Simulation summary

r2SCAN+rVV10 predicts that a free-standing (011) film of 8 cation layers cut from polar orthorhombic (Pca21) ZrO2 (polar axis c, with 1 × (O replaced by NH) on each face per 38 Å² cell, faces named by its polarization as cut) (remark: not checked against measurements; the film left that phase as it relaxed, and what it became depends on the search) has an average Bader charge per cation in cation layer 1 from the P+ surface of 2.59 e, an average Bader charge per cation in cation layer 2 from the P+ surface of 2.62 e, an average Bader charge per cation in cation layer 3 from the P+ surface of 2.66 e, an average Bader charge per cation in cation layer 4 from the P+ surface of 2.67 e, an average Bader charge per cation in cation layer 5 from the P+ surface of 2.67 e and an average Bader charge per cation in cation layer 6 from the P+ surface of 2.66 e.